[RPBE at r2SCAN's lattice] cubic Y2O3 (Ia-3), Ge on Y's site next to interstitial H, charge +2, C1 symmetry, local vibrational mode: the highest of 3 found about its light atoms, mainly a stretch of O-H (remark: rough, as the stretch pulls hard on its neighbours): harm. freq. = 3205 cm-1
[r2SCAN+rVV10] InGaZnO4 (amorphous, surface OH: 6.9 nm⁻²), band of the umbrella of CH3 bonded to C (mixed with the wag of CH2 bonded to C and N; 2 modes per cell) at the reacting site before the step O-H* + O-SiH2(NEt2)* → (O)2SiH2* + HNEt2 (earlier: SiH2(NEt2)2 binds at O-H and loses NEt2 as HNEt2), cell area 1.2 nm² (remark: such values missed their lab check in r2SCAN+rVV10; one small patch, and a learned potential made the glass): mean harmonic wavenumber weighted by IR intensity = 1391 cm-1